Calculated properties

formula & space group & case & theory & remark & result \\
\hline
OsRuAl4 & Pmc21 & 1 + 1 superlattice & HSE12 & - & N(E) within ~0.4 eV of E$_F$ 0.254 states/eV per atom \\
LaRhPdSbAs & P4/nmm, #129 & - & PBEsol & - & N(E) within ~0.4 eV of E$_F$ 0.446 states/eV per atom \\
Fe$_3$Ir$_4$Cu & P4/mmm, #123 & - & r²SCAN+SOC & not the ground state & N(E) within ~0.4 eV of E$_F$ 1.020 states/eV per atom; largest on-site spin moment 3.138 μ_B; largest magnitude of the atomic orbital moment μ$_L$ 0.110 μ_B \\
MgCdTeSe & P4/mmm & 1 + 1 superlattice & SCAN & - & N(E) within ~0.4 eV of E$_F$ 0.166 states/eV per atom \\
Ta$_2$Zr$_2$In$_2$AlGa & P4mm, #99 & 3:3 superlattice & rMS-RPBEl & doubtful: differences from other cells or methods may come from unequal k-meshes, smearings or other settings & N(E) within ~0.4 eV of E$_F$ 0.448 states/eV per atom \\
TaPd5 & C2/m & - & r2SCAN & - & N(E) within ~0.4 eV of E$_F$ 0.508 states/eV per atom \\
BaSrHgSn & P4/mmm, #123 & 1:1 superlattice & PBEsol & - & N(E) within ~0.4 eV of E$_F$ 0.574 states/eV per atom \\
LaV$_2$Si$_2$C & P4/mmm, #123 & - & TPSS & - & N(E) within ~0.4 eV of E$_F$ 0.641 states/eV per atom \\